{"compound": "a free-standing (010) film of 6 cation layers cut from polar orthorhombic (Pca21) Hf0.5Zr0.5O2", "system": "polar axis c, Hf and Zr in alternate planes, bare", "method": "r2SCAN+rVV10", "remark": "not checked against measurements; it may have no barrier to the lower form; only metastable", "surface energy (mean of both faces) [J/m²]": 2.20, "energy relative to the bulk monoclinic (P21/c) phase [meV per cation]": 647.0, "energy above the lowest structure found for this film [meV per cation]": 74, "magnitude of the difference between its faces' vacuum levels [eV]": 0.00}